Simulation summary

At the rev-vdW-DF2 level, the reaction Ti(N(CH3)2)(Cp)* → Ti(N(CH3)2)* + (Cp)* on Al-terminated γ-TiAl(110) shows a Ti-C bond length in the transition state (breaking bond) of 3.27 Å, a modulus of the imaginary harmonic frequency of the transition structure on a rigid slab of 42 cm⁻¹, a Bader charge on the adsorbate in the transition state (net) of -0.74 e and a ZPE correction to the forward barrier of -0.09 eV.
According to rev-vdW-DF2, Ti(C2H5)I3* + H* → TiI3* + C2H6* on Al-terminated Al3Ti(110) has a Ti-C bond length in the transition state (breaking bond) of 2.35 Å, a C-H bond length in the transition state (forming bond) of 1.53 Å, a modulus of the imaginary harmonic frequency of the transition structure on a rigid slab of 762 cm⁻¹, a Bader charge on the adsorbate in the transition state (net) of -1.40 e and a ZPE correction to the forward barrier of -0.01 eV.
According to rev-vdW-DF2, the reaction TiCpCl3* + H* → TiCl3* + CpH* on N/Ti-terminated TiN(100) (remark: the saddle is only one stage's, and another may be higher; DFT didn't follow the whole path) has a Ti-C bond length in the transition state (breaking bond) of 2.43 Å, a C-H bond length in the transition state (forming bond) of 1.42 Å, a modulus of the imaginary harmonic frequency of the transition structure on a rigid slab of 645 cm⁻¹, a Bader charge on the adsorbate in the transition state (net) of -0.80 e and a ZPE correction to the forward barrier of -0.04 eV.